First-principles data

We ran HSE06 (relaxed in HSE06) on interstitial O in amorphous Ga-Zn oxide (Ga:Zn = 1:2) (at a site where it rests at charge 0 as a peroxide ion, with O bonded to Zn at 1.97 Å, Ga at 2.21 Å, Zn at 2.24 Å, and O bonded to Zn at 1.93 Å, Zn at 2.00 Å) (remark: a learned potential made the glass; not checked against measurements, and a related check on crystals missed; the RPA puts such levels lower in energy; one site in one model; includes a lasting rearrangement of the glass) and found that its Ec − ε(0/2−) is 1.16 eV.
When an interstitial O₂ molecule in amorphous In-Ga-Zn oxide (In:Ga:Zn = 2:1:3) (at a site beside a void where it rests at charge 0 as a triplet O2 molecule, with O bonded to Zn at 2.32 Å, and O bonded to Zn at 2.35 Å) is calculated with HSE06 (relaxed in HSE06) (remark: a learned potential made the glass; not checked against measurements, and a related check on crystals missed; one site in one model), the Ec − ε(1−/2−) is 0.91 eV.
When the reaction MoHCp2* → MoCp2* + H* on Si-terminated tetragonal MoSi2(112) is calculated with harmonic transition-state theory on r²SCAN+rVV10//rev-vdW-DF2 (remark: the same calculation in rev-vdW-DF2 missed its lab check on barriers), the log10(kf/s⁻¹) at 200 °C is 10.4, the log10(kf/s⁻¹) at 300 °C is 11.0, the log10(kf/s⁻¹) at 400 °C is 11.4 and the 300 °C reverse rate constant per site at unit coverages, log10(k/s⁻¹) is 6.4.
When scission of surface-bound CNH₂ into surface-bound NH₂ and a carbon adatom on the Hf/N termination of HfN(100) is calculated with optB88-vdW//rev-vdW-DF2 (remark: not checked against measurements; the program warned about an electronic state), the ΔE of reaction with adsorbates at infinite separation is -0.96 eV.
When SiH₃* dissociation to SiH₂* + H* on Si-terminated PtSi(011) (cell axes ordered b < a < c) is calculated with harmonic transition-state theory on r²SCAN+rVV10//rev-vdW-DF2 (remark: the same calculation in rev-vdW-DF2 missed its lab check on barriers; the saddle has no imaginary mode on a rigid slab), the log10(kf/s⁻¹) at 200 °C is 4.1, the log10(kf/s⁻¹) at 300 °C is 5.4, the log10(kf/s⁻¹) at 400 °C is 6.3 and the 300 °C reverse rate constant per site at unit coverages, log10(k/s⁻¹) is 2.7.
When NbCl5 adsorbed on bare α-Al2O3(0001) (coverage 0.73 per nm², reacted: split into NbCl4 (on Al and O) and Cl (on Al), 1 Nb-Cl bond opened) is calculated with rev-vdW-DF2//r²SCAN+rVV10 (remark: not checked against measurements; other products may be lower), the ΔE_ads, reactive, from the gas phase (exothermic < 0) is -3.23 eV.
When hydrolytic cleavage of the silicon–carbon bond of the low-k organosilicate model compound SiF₃-CH₃ by H₃O⁺ in aqueous acid (1 further explicit water, etchant at 1 mol/L, associative path) is calculated with ωB97M-V/SMD//B3LYP-D4 (remark: this method missed its lab check; with so few waters the separated reactants lie too high, so the etchant seems too reactive), the Gibbs free energy of association of the separated reactants into the reactant complex at 25 °C is 35.6 kJ mol⁻¹, the relative Gibbs energy of the intermediate adduct (25 °C, separated reactants taken as zero) is 76.7 kJ mol⁻¹ and the Gibbs energy of the second transition state relative to the separated reactants (Si-O forms, Si-C breaks and H transfer, 25 °C) is 202.7 kJ/mol.
When a surface Ru atom (bonded to 6 Al and 4 Ru, and to 2 Cl of the adsorbate; 0.2 Å above the adsorbate-free surface's top heavy atom) beside reacted SiCl4 (split into Cl2Si (on Ru) and 2 × Cl (on Al and Ru)) on pristine RuAl(110) (adsorbed at a surface density of 1.00 × 10¹⁴ per cm²) is calculated with r²SCAN+rVV10 (remark: other products may be lower), the minimum bond distance r_min(Ru–Al) is 2.63 Å, the largest bond length d(Ru–Al) is 2.69 Å, the shortest Ru–Ru bond is 2.92 Å, the maximum Ru–Ru bond length is 3.10 Å, the smallest r(Ru–Cl) to the adsorbed species is 2.50 Å and the longest Ru–Cl(ads) bond length is 2.51 Å.
We ran transition-state theory with Eckart tunneling on ωB97M-V//ωB97X-D3(BJ) on the gas-phase reaction between TiCl₄ and atomic H yielding TiCl₃ and HCl by abstraction (remark: not checked against measurements) and found that its log10(k∞/cm³ molecule⁻¹ s⁻¹) at 100 °C is -13.9, its log10(k∞/cm³ molecule⁻¹ s⁻¹) at 200 °C is -13.1, its log10(k∞/cm³ molecule⁻¹ s⁻¹) at 300 °C is -12.5 and its log10(k∞/cm³ molecule⁻¹ s⁻¹) at 400 °C is -12.0.
When a Ga atom (bonded to 4 O; 2.34 Å from the defect) at interstitial H (charge -1; as H on metal; nearest metals Zn at 1.8 Å, In at 1.8 Å, Ga at 2.3 Å, Zn at 2.6 Å and In at 3.5 Å) in In-Ga-Zn oxide (amorphous, 3:1:2 metal atomic ratio) is calculated with LAK on r²SCAN geometries (remark: such values missed their lab check; a learned potential made the glass; usually not the lowest form at this charge), the gallium-71 quadrupolar coupling C_Q is 19.7 MHz.
We ran r²SCAN with HSE06 band edges on the point defect Arᵢ in diamond (carbon) (remark: the carriers may be the host's own; a lower state may be missing) and found that its ZPL energy for electron capture by the +1 charge state is 3.74 eV, its Franck-Condon shift dFC for capture of an electron by a center of charge +1 is 0.19 eV, its average phonon energy ⟨ħω⟩ for electron trapping at a defect of charge +1 is 119 meV, its lower bound on the electron–phonon coupling strength (Huang–Rhys S) for electron capture at defect charge +1 is 1.6, its classical CC-diagram barrier to nonradiative electron trapping by a defect of charge +1 is 16.29 eV and its emission FWHM at 300 K for electron capture in charge state +1 is 0.36 eV.
When gaseous RhMe (name: methylrhodium) is calculated with ωB97M-V//ωB97X-D3(BJ) (remark: a ground state's spin is unsure), the cation relaxation energy (E_relaxed − E_neutral geometry) is -0.09 eV and the energy of the optimised anion relative to the vertically formed anion is 0.00 eV.
We ran r²SCAN+rVV10 on a zb-Al₀.₆₇Sc₀.₃₃N supercell with Be substituted at 12.5% of the cation positions and 4.17% of the N positions emptied to compensate (zero external stress, random alloy modelled by one Al₂₆Sc₁₆Be₆N₄₆ SQS) (remark: not checked against measurements) and found that its energy above the wurtzite phase is 99.6 meV per formula unit.
We ran GGA-PBEsol on the Σ57 (227)[1-10] symmetric tilt grain boundary in fcc Cu (remark: not checked against measurements; a lower structure may exist) and found that its work of separation per unit area is 3.28 J/m^2.
When the gas-phase dissociative electron attachment e⁻ + SiMe(CF3) → Si(CF3)⁻ + CH3 is calculated with CCSD(T)//ωB97X-D3(BJ) (remark: not checked against measurements), the thermochemical threshold at 0 K is 1.37 eV.
When the gas-phase dissociative electron attachment e⁻ + PhPO3H2 → C6H6O2P⁻ (SMILES O=[P](O)c1ccccc1) + OH (parent molecule: phenylphosphonic acid) is calculated with r²SCAN-D4//ωB97X-D3(BJ) (remark: not checked against measurements), the thermochemical threshold at 0 K is 2.90 eV.